| formula | space group | case | method | remark | result |
|---|---|---|---|---|---|
| Mn2W7 | No. 164 | - | SCAN | - | near-Fermi-level density of states (DOS, window half-width ≈ 0.2 eV) 0.774 states/eV per atom; spin polarisation of the electronic states near the Fermi level 48.65 %; largest atomic spin magnetic moment 2.909 μB |
| LuYAsSb | R3m | - | PBEsol | - | near-Fermi-level density of states (DOS, window half-width ≈ 0.2 eV) 0.156 states/eV per atom; mean Fermi velocity ⟨vF⟩ 7.403 10⁵ m/s; G_Hill 46.02 GPa; isotropic Young's modulus in the Voigt–Reuss–Hill (VRH) scheme 114.6 GPa; c11 129.7 GPa; c12 37.57 GPa |
| Hf2ZrSe3Te3 | No. 156 | - | r2SCAN | - | near-Fermi-level density of states (DOS, window half-width ≈ 0.2 eV) 0.161 states/eV per atom |
| Ba4Rh2AuZn | No. 187 | - | TM | - | near-Fermi-level density of states (DOS, window half-width ≈ 0.2 eV) 0.854 states/eV per atom |
| bcc vanadium | - | uniaxial [111] strain of +0.75% | EV93 | - | near-Fermi-level density of states (DOS, window half-width ≈ 0.2 eV) 1.766 states/eV per atom; mean Fermi velocity ⟨vF⟩ 3.930 10⁵ m/s |
| Ca3Ga4Si2 | No. 12 | - | PBEsol | - | near-Fermi-level density of states (DOS, window half-width ≈ 0.2 eV) 0.300 states/eV per atom |
| Ba2Zn7Cd | P-4m2 | +2% uniaxial strain along [110], other dimensions held | r2SCAN | - | near-Fermi-level density of states (DOS, window half-width ≈ 0.2 eV) 0.669 states/eV per atom; strain energy Es 1.230 meV/atom; σ (uniaxial, tension positive) 0.905 GPa |
| NbZr2TiN2 | No. 38 | using the HfZr2TiN2 cell parameters | r2SCAN | - | near-Fermi-level density of states (DOS, window half-width ≈ 0.2 eV) 0.437 states/eV per atom |
| TaPtSi | P-62m | - | MGGAC | - | near-Fermi-level density of states (DOS, window half-width ≈ 0.2 eV) 0.562 states/eV per atom |
| LaIrAl | No. 189 | - | optPBE-vdW | - | near-Fermi-level density of states (DOS, window half-width ≈ 0.2 eV) 0.713 states/eV per atom |
| HfVMo2N2 | No. 38 | using the TiVMo2N2 cell parameters | HISS | - | near-Fermi-level density of states (DOS, window half-width ≈ 0.2 eV) 0.403 states/eV per atom |
| Ag2Cu3In5 | No. 156 | using the Ni2Cu3In5 cell parameters | MGGAC | doubtful | near-Fermi-level density of states (DOS, window half-width ≈ 0.2 eV) 0.313 states/eV per atom |